DFT results

crystal & case & method & remark & core-level O 1s binding energy (from the vacuum level of the adsorbate-free surface, calibrated to one measured line) [eV] & core-level O 1s binding-energy shift (relative to the substrate's own line) [eV] \\
\hline
monoclinic HfO$_2$(-111) hydroxylated to 2.3 bridged and 2.3 terminal OH groups/nm² & surface O atom (bonded to 3 Hf, and to Hf of the adsorbate; 1.3 Å below the adsorbate-free surface's top heavy atom) beside intact adsorbed HfBr4, coverage 0.76 per nm² & PBEsol ΔSCF on r2SCAN+rVV10 geometries & its lab check passed, but had no case like this; at best metastable, as a reacted form is lower; a bond of the surface opens & 535.58 & 0.23 \\
(101) surface of α-cristobalite SiO$_2$ with a single-silanol density of 4.9 nm⁻² & O atom (in a molecule with no bond to the surface; bonded to H and C; accepting an H bond from O, donating an H bond to O) of intact adsorbed acetylacetone (enol), coverage 0.61 per nm² & PBEsol ΔSCF on r2SCAN+rVV10 geometries & its lab check passed, but had no case like this & 539.23 & 1.29 \\
hydroxylated α-Al2O3(0001), with 15.3 bridging OH per nm² & surface O atom (bonded to 2 Al, and to Si of the adsorbate; accepting an H bond from O; 0.2 Å above the adsorbate-free surface's top heavy atom) beside the adsorbed product of the step O-H* + SiMe2(NMe2)2 → O-SiMe2(NMe2)* + HNMe2, coverage 0.73 per nm² & PBEsol ΔSCF on r2SCAN+rVV10 geometries & its lab check passed, but had no case like this; the product may have lower forms & 535.06 & 0.72 \\